Calculated properties

Crystal & Space group & Theory & Calculated direct gap E$_g$,dir [eV] \\
\hline
Cd$_3$SeTe$_2$ & Imm2 & HSE06@PBE & 1.209 \\